First-principles data

| formula | symmetry | case | theory | remark | result | experiment |
|---|---|---|---|---|---|---|
| ordered Cs2Cd0.5Zn0.5Ge | C2/m | under biaxial strain of -1.5% in the (001) plane | DFT-r2SCAN | - | longest Ge bond length in the first coordination shell 2.582 Å; out-of-plane strain ε⊥ for the (001) orientation 1.544 % | - |
| MoSbF6 | R-3 | - | HSE03 | - | computed band gap 3.19 eV | - |
| InGa2TeSe2 | - | sheet | SCAN | doubtful | IP 5.45 eV | - |
| Hf2Rh3Y2 | R-3m | - | MS2 | doubtful: it includes the strain energy of another functional's geometry | ΔHf -0.73 eV atom⁻¹ | - |
| CdCu2S3SiTe | Cm | - | DFT-r2SCAN | - | hole eff. mass (directional harmonic avg.) 0.802 m_0 | - |
| Cs2RbS2Se2Ta | Cmm2 | - | DFT-r2SCAN | - | ΔHf -1.43 eV atom⁻¹ | - |
| Pt3Zn4 | R-3m | - | DFT-HSE06 | - | computed band gap 0.00 eV | - |
| Bi3S4 | C2/m | - | DFT-HSE06 | - | density of states within about 0.2 eV of the Fermi energy 0.202 states/eV per atom | - |
| Al2AsGa2In2N5 | C2 | - | PET-MAD-S 1.6 (machine-learned potential) | - | bulk modulus B0 147 GPa | - |
| NbSeTe3W | P3m1 | - | rev-vdW-DF2 | - | cell volume per atom 24.7 Å³/atom | - |
| BiBrClO4SbSr2 | Pm | external pressure of 8 GPa | HSE12s | - | computed direct band gap 4.814 eV | - |
| InLiO6Pb2 | P-31m | - | MACE-MPA-0 (machine-learned potential) | - | lowest ω_opt(Γ) (< 0 if imaginary) 47.37 1/cm | - |
| C6H6S6 | P21/c | - | HSE06+D3 | - | computed direct band gap 3.539 eV | - |
| ordered Rb0.5Na2.5As | Immm | - | DFT-PBEsol | - | cell volume per atom 31.3 Å³/atom | - |
| Ga6LiNi | P4/mmm | - | DFT-PBEsol | - | volumetric mass density 5.932 g cm⁻³; mean nearest-neighbor separation 2.505 Å; unit-cell parameter a 3.971 Å; unit cell dimension c 8.593 Å; average of the 16 shortest interatomic distances from the Li site 3.284 Å | - |
| C6H5BrN2 | P-1 | external pressure of 4 GPa | HSE06+D3 | - | computed direct band gap 2.874 eV | - |
| WNi4 | I4/m | -1.5% biaxial strain in the (110) plane | AM05 | - | density of states within about 0.2 eV of the Fermi energy 0.892 states/eV per atom | - |
| YAlCl6 | C2 | -2% biaxial strain in the (001) plane | r2SCAN+D3(BJ) | - | computed band gap 5.03 eV | - |
| InScZnO4 | R3m | -2% biaxial strain in the (0001) plane | DFT-r2SCAN | - | CBM effective mass 0.29 m_0 | - |
| Mo2S8Zr | C2/m | - | DFT (LDA) | - | density of states within about 0.4 eV of the Fermi energy 0.265 states/eV per atom | - |
| GePtS2Te2 | P-3m1 | - | BEEF-vdW | - | cell volume per atom 23.1 Å³/atom | - |
| BaCuLaS2Se | Cmcm | under biaxial strain of +3% in the (100) plane | DFT-r2SCAN | - | computed direct band gap 1.481 eV | - |
| CuPdTi4 | P4/mmm | - | optB88-vdW | - | density of states within about 0.2 eV of the Fermi energy 0.548 states/eV per atom | - |
| ordered Ga0.5Al0.5P0.5As0.5 | P3m1 | - | GFN1-xTB (tight binding) | - | cell volume per atom 22.3 Å³/atom | - |
| C40 CrSi2 | P6222 | - | LC-ωPBE | - | computed direct band gap 6.157 eV | smallest direct gap 0.67 eV (optical absorption) |
| ClScTe | - | isolated sheet | DFT-HSE06 | - | computed direct band gap 2.521 eV | - |
| C30H15IN9 | P1 | external pressure of 4 GPa | DFT (LDA) | - | total magnetic moment per atom 0.00 μ_B/atom | - |
| CaCu6GdLa | P6/mmm | - | DFT-PBEsol | - | total magnetic moment per atom 0.81 μ_B/atom | - |
| Pt2Se6Ti | C2/m | - | rSCAN | doubtful: it includes the strain energy of another functional's geometry | ΔHf -0.68 eV atom⁻¹ | - |
| CoPt3Si4Y2 | P-4m2 | - | DFT-PBEsol | - | bulk modulus B0 166 GPa | - |
| Hg2PbTe3 | P-3m1 | - | revTPSS | - | density of states within about 0.2 eV of the Fermi energy 0.339 states/eV per atom | - |
| ordered MgPt2Al0.5Ga1.5 | Pmm2 | - | PET-OMAD-S (machine-learned potential) | - | configurational energy (Fmm2 ordering taken as zero) 0.706 meV atom⁻¹ | - |